First-principles data

Task: estimate the EAM (force field) result for MoSi2-type AlAu2 (I4/mmm) (remark: without LO-TO splitting).
Answer: highest-frequency Γ mode without LO–TO splitting 225 1/cm

Q: What does DFT (PBE) give for YNaSe$_{2}$ (R-3m) (remark: without LO-TO splitting)?
A: The highest-frequency Γ mode without LO–TO splitting is 213 1/cm.

Task: estimate the SevenNet-l3i5 (machine-learned potential) result for CoZrP (P-62m) (remark: without LO-TO splitting).
Answer: highest-frequency Γ mode without LO–TO splitting 323 1/cm

Q: What does SevenNet-0 (machine-learned potential) give for Ni$_{9}$Pt$_{2}$Fe (Cmmm) (remark: without LO-TO splitting)?
A: The highest-frequency Γ mode without LO–TO splitting is 252 1/cm.

Q: What does PET-MAD-S 1.6 (machine-learned potential) give for Tl6NI3 (Fm-3m) (remark: without LO-TO splitting)?
A: The highest-frequency Γ mode without LO–TO splitting is 120 1/cm.

Q: What does MEAM (force field) give for Ni$_{3}$Fe$_{2}$Mn (P4/mmm) (remark: without LO-TO splitting)?
A: The highest-frequency Γ mode without LO–TO splitting is 267 1/cm.

Task: estimate the PET-MAD-S 1.6 (machine-learned potential) result for ZnHg$_{3}$Te$_{4}$ (Cmmm) (remark: without LO-TO splitting).
Answer: highest-frequency Γ mode without LO–TO splitting 184 1/cm

Q: What does DFT (PBEsol) give for Nb$_{3}$TaS$_{8}$ (Cmmm) (remark: without LO-TO splitting)?
A: The highest-frequency Γ mode without LO–TO splitting is 441 1/cm.

Task: estimate the MACE-MPA-0 (machine-learned potential) result for In$_{3}$PAs$_{2}$ (Pmm2) (+1% (001) biaxial strain) (remark: without LO-TO splitting).
Answer: highest-frequency Γ mode without LO–TO splitting 309 1/cm

Task: estimate the PET-OMat-S (machine-learned potential) result for Ta3MoSi4 (Pm) (remark: without LO-TO splitting).
Answer: highest-frequency Γ mode without LO–TO splitting 435 1/cm

Q: What does PET-MAD-S 1.6 (machine-learned potential) give for a 2D slab of PbSn$_{3}$O$_{4}$ (uniaxial strain of +1.6% in the sheet plane, transverse to the shortest primitive vector) (remark: without LO-TO splitting)?
A: The highest-frequency Γ mode without LO–TO splitting is 534 1/cm.

Q: What does MACE-MPA-0 (machine-learned potential) give for NbTiLa$_{2}$O$_{7}$ (Ama2) (remark: without LO-TO splitting)?
A: The highest-frequency Γ mode without LO–TO splitting is 657 1/cm.